Simulation summary

[r2SCAN] monoclinic lutetium oxide fluoride (P2_1/c): ε_inf = 3.14, min ω_opt(Γ) = 72 cm-1, highest optical phonon frequency for q → 0 including the nonanalytic term = 650 cm-1
[r2SCAN] rhombohedral CoScO3 (R3c): ε_inf = 7.97, min ω_opt(Γ) = 241 cm-1, highest optical phonon frequency for q → 0 including the nonanalytic term = 677 cm-1
[r2SCAN] Cs2AuP (Cmcm): ε_inf = 6.49
[r2SCAN] rhombohedral YScAl2C2O2 (R-3m): ε_inf = 8.28, minimum optical vibrational frequency = 122 cm-1, highest optical phonon frequency for q → 0 including the nonanalytic term = 762 cm-1, refractive index for light polarised along the slowest principal axis = 2.98, largest principal value of Z*(Sc) = 5.65 e